First-principles data

[r2SCAN+U] Pu₃F₈ (space group Pm-3m): plasma energy = 0.58 eV, √⟨v_F²⟩ = 0.54 ×10⁵ m/s, λ × ρ_0 = 82.3 ×10⁻¹⁶ Ω m², current spin polarisation P = 100 %
[r2SCAN meta-GGA] Ti4Cu3Zn2 (space group C2/m): shear elastic modulus = 48.3 GPa, Young's modulus E = 128 GPa, Poisson ratio = 0.33, theoretical density = 6.57 g cm⁻³, modulus of hydrostatic compression = 125 GPa, universal anisotropy index A^U = 2.5
[r2SCAN meta-GGA] VAsO₄ (space group Pnna): main component V_zz of the EFG tensor at V = -5.94 ×10²¹ V/m², (V_xx − V_yy)/V_zz at the V site = 0.81, V quadrupolar coupling constant C_Q (absolute value) = 7.47 MHz, highest V NQR frequency = 1.49 MHz, main component V_zz of the EFG tensor at As = -26.0 ×10²¹ V/m², (V_xx − V_yy)/V_zz at the As site = 0.69
[r2SCAN meta-GGA] Rh2AuZn8 (space group C2/m): DOS at E_F with SOC = 0.22 per eV per atom
[r2SCAN+rVV10] Pd₂Br₆Cl (space group C2/c): E above hull = 87 meV per atom, cohesive energy per atom = 2.39 eV/atom, theoretical density = 4.86 g cm⁻³
[r2SCAN meta-GGA] SrLaCuGaO₅ (space group Cm): splitting between the top valence band and the next same-spin band = 0.75 eV
[r2SCAN meta-GGA] LaRh₂Sn₂ (space group I4/mmm): reflectivity at 450 nm = 39 %, reflectivity at 550 nm = 49 %, reflectivity at 633 nm = 46 %, reflectivity at 650 nm = 46 %
[r2SCAN meta-GGA] In₁₄BiSb (space group Amm2): per-atom electron population of the occupied Bi(6p) states = 3.0, normalized first moment of the occupied Bi 6p projected density of states about E_F = -2.80 eV, per-atom electron population of the occupied Sb(5s) states = 1.7, normalized first moment of the occupied Sb 5s projected density of states about E_F = -8.83 eV, per-atom electron population of the occupied Sb(5p) states = 3.2, normalized first moment of the occupied Sb 5p projected density of states about E_F = -2.82 eV
[r2SCAN meta-GGA] MoCr (space group Imma): reflectivity at 450 nm = 59 %, reflectivity at 550 nm = 62 %, reflectivity at 633 nm = 65 %, reflectivity at 650 nm = 66 %
[r2SCAN meta-GGA] Ti₃Co₂Pt (space group P4/mmm): ρλ product along the least favorable axis = 20.5 ×10⁻¹⁶ Ω m², current spin polarisation P = 7 %
[r2SCAN meta-GGA] TaNb12Pt3 (space group Pmmm): bulk modulus = 209 GPa
[r2SCAN meta-GGA] Fe2HfAl (space group Fm-3m): single-crystal elastic constant C11 = 181 GPa, single-crystal elastic constant C12 = 92.2 GPa, single-crystal elastic constant C44 = 63.4 GPa
[r2SCAN meta-GGA] Ho₁₂Pt₇In (space group I4/mcm): main component V_zz of the EFG tensor at In = 8.93 ×10²¹ V/m², (V_xx − V_yy)/V_zz at the In site = 0.00, In quadrupolar coupling constant C_Q (absolute value) = 167 MHz, highest In NQR frequency = 27.8 MHz
[r2SCAN+U] Sr₂CrUO₆ (space group P2₁/c): E above hull = 0.0 meV per atom, theoretical density = 6.89 g cm⁻³
[r2SCAN meta-GGA] CaGeF (space group R-3m): main component V_zz of the EFG tensor at Ca = -0.22 ×10²¹ V/m², (V_xx − V_yy)/V_zz at the Ca site = 0.00, Ca quadrupolar coupling constant C_Q (absolute value) = 0.215 MHz, highest Ca NQR frequency = 0.046 MHz, main component V_zz of the EFG tensor at Ge = -6.22 ×10²¹ V/m², (V_xx − V_yy)/V_zz at the Ge site = 0.00
[r2SCAN meta-GGA] La₂Ir₄Sn₃Sb (space group P-4m2), 193Ir nuclear gamma resonance (NGR) spectrum: average Mössbauer isomer shift (IS) referenced to iridium metal = -0.30 mm/s